DFT results

1. breakup of surface-bound CH3OH into adsorbed CH3 and OH fragments on the (211) face of iridium already carrying 1.8 CH2CHCH2 per square nanometer, 1.09 nm² cell: rev-vdW-DF2 C-O distance in the transition state (breaking bond) 2.11 Å, magnitude of the transition state's imaginary frequency (rigid slab) 517 cm-1, net Bader charge on the adsorbate in the transition state -0.17 e, zero-point correction to the forward barrier -0.12 eV
2. surface reaction HCHO_ads → CH2_ads + O_ads on Mo(110) with 4.5 × 10¹⁴ cm⁻² of preadsorbed N(CH3)2, 1.12 nm² cell: rev-vdW-DF2 (remark: the layer rearranges into a higher form than its reference, and a lower one may exist) C-O distance in the transition state (breaking bond) 1.87 Å, magnitude of the transition state's imaginary frequency (rigid slab) 598 cm-1, net Bader charge on the adsorbate in the transition state -1.25 e, zero-point correction to the forward barrier -0.10 eV